Calculated properties

hexagonal AuMgGd in P-62m / r2SCAN+rVV10 / G-modulus: 27 GPa / Young modulus: 73 GPa